First-principles data

r2SCAN on r2SCAN+rVV10 geometries gives a surface In atom (bonded to 5 O, and to O of the adsorbate; 1.2 Å below the adsorbate-free surface's top heavy atom; In-O 2.10 to 2.34 Å, In-adsorbate O 2.33 Å) beside intact adsorbed HCOOH on hydroxylated bixbyite In2O3(111) surface with 3.4 bridging OH groups per nm² (coverage 0.56 per nm²) (remark: at best metastable, as a reacted form is lower) a ground-state Bader charge of In of 1.94 e and a Bader charge on In in the core-hole state, including the charge of the hole of 2.38 e.
r2SCAN on r2SCAN+rVV10 geometries predicts that an In atom (in C2H6In; bonded to 2 C, and to 2 O of the surface) of the adsorbed product of the step O-H* + InMe3 → O-InMe2* + CH4 on α-quartz SiO2(10-10) carrying 7.6 nm⁻² of vicinal silanols (coverage 0.76 per nm²) (remark: the product may have lower forms) has a ground-state Bader charge of In of 1.41 e, a Bader charge on In in the core-hole state, including the charge of the hole of 1.83 e and a Bader electrons gained by the adsorbate upon core-hole creation (overestimates the charge transfer) of 0.18.
DFT (r2SCAN) gives vacancy-assisted indium migration in RhAl (Pm-3m) (on Al's site, paired with a vacancy of Al) a net Bader charge of the In atom in the transition state of 0.79 e, a magnetic moment of In at the transition state of 0 μB, a relaxation volume ΔV_rel at the transition state of 8.2 Å^3 and a minimum In-Rh distance at the transition state of 2.43 Å.